Calculated properties

Crystal & Symmetry & Case & Theory & r2SCAN E$_{ads}$(H$_2$, molecular) [eV] \\
\hline
orthorhombic hafnium digermanide(021) surface & Cmcm, no. 63 & - & DFT-r2SCAN & -0.09 \\
orthorhombic Co$_2$GeAs(101) surface & Pmn2$_1$, no. 31 & - & DFT-r2SCAN & -0.39 \\
rhombohedral BiNi$_4$O$_8$(0001) surface & R-3m, no. 166 & - & DFT-r2SCAN & -0.07 \\
Ti4PdZnGa10 & P4/mmm & (101) surface & DFT-r2SCAN & -0.44 \\
NiCu4Zn & Pmma & (113) surface & DFT-r2SCAN & -0.45 \\
Mg3Pd20Si6 & I4/mmm & (001) surface & DFT-r2SCAN & -0.18 \\
orthorhombic indium vanadate(110) surface & - & - & DFT-r2SCAN & -0.28 \\
rutile hafnium oxide(100) surface & - & - & DFT-r2SCAN & -0.20 \\
orthorhombic Hf$_2$TiO$_6$(311) surface & Pbcn, no. 60 & - & DFT-r2SCAN & -0.26 \\
tetragonal LaCoGe$_3$(100) surface & I4mm, no. 107 & - & DFT-r2SCAN & -0.66 \\
orthorhombic TaGaSi(010) surface & Cmcm, no. 63 & - & DFT-r2SCAN & -0.06 \\
orthorhombic ScTaGe$_4$(100) surface & Amm2, no. 38 & - & DFT-r2SCAN & -0.53 \\
monoclinic Li$_{10}$Mg$_2$O$_7$(11-1) surface & C2/m, no. 12 & - & DFT-r2SCAN & -0.10 \\
bismutohauchecornite (Bi$_2$Ni$_9$S$_8$) & - & (201) surface & DFT-r2SCAN & -0.07 \\
orthorhombic NbGaSi(010) surface & Fdd2, no. 43 & - & DFT-r2SCAN & -0.46 \\
orthorhombic MoGeSi(001) surface & Cmcm, no. 63 & - & DFT-r2SCAN & -0.61 \\